formula; symmetry; system; method; remark; result
hexagonal GdCsO2; P6_3/mmc; -; SOGGA; -; computed E_gap 2.25 eV
triclinic C10H12Br2CuN4O2; P-1; at 2 GPa; r2SCAN+D3(BJ)-ATM; -; net magnetic moment μ 0.03 μB/atom
tetragonal Zn2Co4HfGe; P4/mmm; -; LDA; -; average DOS within approximately ±0.2 eV of the Fermi level 0.416 states/eV per atom
cubic AgScCs2Cl6; Fm-3m; -; r2SCAN; -; volume 28.7 A^3/atom
scheelite-type yttrium vanadate; -; -; PBEsol; doubtful; average electron effective mass 2.96 m0
SrFeCr2O8; P-3m1; -; PBEsol+DMFT; -; "largest persistent d-electron local moment in the paramagnet 4.575 μ_B; largest instantaneous d-electron local moment 4.624 μ_B"
monoclinic PtTi2S4Se2; Cm; -; r2SCAN+D3(BJ); -; enthalpy of formation -1.11 eV/atom
cubic AlZnNiSc; F-43m; -; HSE12; -; bulk elastic modulus 114 GPa
Ru3Ir2Ni2; R-3m; -; PBEsol; -; enthalpy of formation 0.10 eV/atom
cubic ScCaRaPO6; F-43m; on the lattice of RaCaScSbO6; LAK; doubtful; average electron effective mass 0.71 m0
monoclinic Cu2Ca4S5O; C2/m; -; PBEsol; -; enthalpy of formation -1.55 eV/atom
LaIrGe2; Cmcm; -; r2SCAN+SOC; -; average DOS within approximately ±0.2 eV of the Fermi level 0.479 states/eV per atom
rhombohedral Ti2WZr2C5; R-3m; R-3m order with 25% unlike pairs; PBEsol; -; volume 11.0 A^3/atom
Cs6H4ClF; C2/m; -; optB88-vdW; -; average electron effective mass 0.51 m0
hexagonal W3TaSe8; P-6m2; +1.6% biaxial strain in the (0001) plane, other dimensions held; r2SCAN; -; average DOS within approximately ±0.4 eV of the Fermi level 0.200 states/eV per atom
orthorhombic Ta2NaKO6; Amm2; +3% biaxial strain in the (001) plane; PBEsol; -; volume 13.0 A^3/atom
monoclinic Ni2WTiSi2; P2_1/m; at 7.5 GPa; LDA; -; computed E_gap 0.00 eV
monoclinic Sn5CdTe6; C2/m; +2% biaxial strain in the (001) plane; r2SCAN; -; "strain energy per atom 4.842 meV atom⁻¹; avg. in-plane stress (+ = tension) 1.233 GPa"
rhombohedral CrRbSe2; R-3m; on the lattice of CsCrSe2; OFR2; -; computed E_gap 1.07 eV
tetragonal Tl2SCl4Br2; I4/mmm; -; r2SCAN; -; average electron effective mass 0.49 m0
tetragonal U2NBiS2; P-4m2; -; SevenNet-0 (machine-learned potential); -; enthalpy of formation -0.66 eV/atom
monoclinic GaZn2Rh; P2_1/m; -; LDA; -; average DOS within approximately ±0.2 eV of the Fermi level 0.379 states/eV per atom
monoclinic digallium tetrabromide (GaBr2); C2/m; -; r2SCAN+rVV10; -; minimum Ga–neighbor distance d_min 2.310 Å
triclinic C8H7BrO2Ru; P-1; -; GW (G0W0@r2SCAN); -; computed smallest direct gap 4.919 eV
orthorhombic CuAgIr4; Amm2; +1.2% uniaxial strain along [010]; PBEsol; -; computed E_gap 0.00 eV
cubic SnPtLi; F-43m; -; PBEsol; -; bulk elastic modulus 89 GPa
orthorhombic copper(II) metasilicate (CuSiO3); Pmma; -2.4% biaxial strain in the (001) plane, other dimensions held; PBE0; not the ground state; maximum site-projected spin moment 0.750 μ_B
monoclinic GaB5N3P3; Cm; -; r2SCAN; -; volume 9.9 A^3/atom
MgSnSeTe; P63mc; -; rev-vdW-DF2; -; computed E_gap 0.75 eV
cubic GaKFr2Cl6; Fm-3m; -; HSE06+BSE; -; "binding energy of the first direct exciton 1.333 eV; energy of the lowest optically active exciton 4.023 eV; onset of the high-absorption region (α ≥ 10/μm) 3.897 eV; reflectivity at 589 nm 8.498 %; index of refraction n for 589 nm light 1.823"
delafossite CuLaO2; -; +3% biaxial strain in the (11-20) plane, other dimensions held; r2SCAN; doubtful; directionally averaged hole effective mass (harmonic mean) 2.213 m0
tetragonal In3NaP2Te2; P-4m2; -; SevenNet-l3i5 (machine-learned potential); -; lowest Γ-point phonon frequency excluding acoustic modes (imaginary reported as negative) 32.79 1/cm